Formula; Symmetry; Method; Result
trigonal Ca2LaO3; P-3m1; r2SCAN; "elastic constant C33 218.5 GPa; elastic constant C44 80.12 GPa; Poisson's ratio (Hill average) 0.243; longitudinal speed of sound in a polycrystal 6.620 km/s; transverse speed of sound in a polycrystal 3.859 km/s; elastic Debye temperature 518.3 K"
tetragonal CaZrPd2; P4/mmm; PBEsol; "elastic constant C33 130.4 GPa; elastic constant C44 28.16 GPa; Drude plasma energy (mean over directions) 4.567 eV; Drude plasma energy (in the basal plane) 4.896 eV; Drude plasma energy (along c) 3.826 eV; resistivity times mean free path, ρλ (mean over directions) 12.47 10⁻¹⁶ Ω m²"
rhombohedral BaAgCl6; R-3m; PBEsol; "elastic constant C33 74.76 GPa; elastic constant C44 11.35 GPa; Poisson's ratio (Hill average) 0.366; longitudinal speed of sound in a polycrystal 3.261 km/s; transverse speed of sound in a polycrystal 1.501 km/s; elastic Debye temperature 172.0 K"
MgLaRhSi2; I-4m2; PBEsol; "elastic constant C33 195.7 GPa; elastic constant C44 79.45 GPa; Drude plasma energy (along c) 3.461 eV; resistivity times mean free path, ρλ (mean over directions) 20.87 10⁻¹⁶ Ω m²; resistivity times mean free path, ρλ (in the basal plane) 22.46 10⁻¹⁶ Ω m²; resistivity times mean free path, ρλ (along c) 18.28 10⁻¹⁶ Ω m²"
rhombohedral Hf2NbMo3; R-3m; PBEsol; "elastic constant C33 295.9 GPa; elastic constant C44 63.26 GPa; Drude plasma energy (mean over directions) 4.906 eV; Drude plasma energy (in the basal plane) 5.034 eV; Drude plasma energy (along c) 4.641 eV; resistivity times mean free path, ρλ (mean over directions) 12.11 10⁻¹⁶ Ω m²"
tetragonal Mg3PbSe4; I-42m; PBEsol; "elastic constant C33 47.74 GPa; elastic constant C44 5.91 GPa; Poisson's ratio (Hill average) 0.429; longitudinal speed of sound in a polycrystal 3.473 km/s; transverse speed of sound in a polycrystal 1.223 km/s; elastic Debye temperature 134.8 K"
Ti3ReNi2; P4/mmm; PBEsol; "elastic constant C33 235.0 GPa; elastic constant C44 66.25 GPa; Poisson's ratio (Hill average) 0.351; longitudinal speed of sound in a polycrystal 5.518 km/s; transverse speed of sound in a polycrystal 2.644 km/s; elastic Debye temperature 370.0 K"
hexagonal HfPt6Si4; P-6m2; PBEsol; "elastic constant C33 301.5 GPa; elastic constant C44 51.19 GPa; Poisson's ratio (Hill average) 0.395; longitudinal speed of sound in a polycrystal 4.398 km/s; transverse speed of sound in a polycrystal 1.834 km/s; elastic Debye temperature 250.1 K"
tetragonal NbRu2RhAl2; P4mm; PBEsol; "elastic constant C33 334.5 GPa; elastic constant C44 105.3 GPa; Drude plasma energy (mean over directions) 4.233 eV; Drude plasma energy (in the basal plane) 4.748 eV; Drude plasma energy (along c) 2.943 eV; resistivity times mean free path, ρλ (mean over directions) 14.21 10⁻¹⁶ Ω m²"
tetragonal TaRuN; P4/nmm; PBEsol; "elastic constant C33 467.3 GPa; elastic constant C44 145.4 GPa; Drude plasma energy (mean over directions) 5.333 eV; Drude plasma energy (in the basal plane) 6.306 eV; Drude plasma energy (along c) 2.406 eV; resistivity times mean free path, ρλ (mean over directions) 8.787 10⁻¹⁶ Ω m²"
tetragonal Cs5AuO2Te; P4/mmm; LDA; "elastic constant C33 55.83 GPa; elastic constant C44 5.68 GPa; Poisson's ratio (Hill average) 0.335; longitudinal speed of sound in a polycrystal 2.626 km/s; transverse speed of sound in a polycrystal 1.308 km/s; elastic Debye temperature 133.1 K"
tetragonal BaRu2C2; I4/mmm; PBEsol; "elastic constant C33 141.4 GPa; elastic constant C44 24.35 GPa; Poisson's ratio (Hill average) 0.293; longitudinal speed of sound in a polycrystal 5.012 km/s; transverse speed of sound in a polycrystal 2.711 km/s; elastic Debye temperature 357.7 K"
tetragonal NbSi4C5; I-4m2; PBEsol; "elastic constant C33 359.1 GPa; elastic constant C44 109.0 GPa; Poisson's ratio (Hill average) 0.282; longitudinal speed of sound in a polycrystal 9.472 km/s; transverse speed of sound in a polycrystal 5.219 km/s; elastic Debye temperature 776.8 K"
Ti3In3Al2; P-62m; HSE06; "elastic constant C33 183.1 GPa; elastic constant C44 97.97 GPa; Poisson's ratio (Hill average) 0.231; longitudinal speed of sound in a polycrystal 5.607 km/s; transverse speed of sound in a polycrystal 3.317 km/s; elastic Debye temperature 414.6 K"
Zr4RuAlC2; P-6m2; PBEsol; "elastic constant C33 261.0 GPa; elastic constant C44 77.52 GPa; Poisson's ratio (Hill average) 0.265; longitudinal speed of sound in a polycrystal 6.327 km/s; transverse speed of sound in a polycrystal 3.576 km/s; elastic Debye temperature 469.4 K"
Ge3S4Se2; P3m1; rVV10; "elastic constant C33 35.31 GPa; elastic constant C44 8.52 GPa; Poisson's ratio (Hill average) 0.307"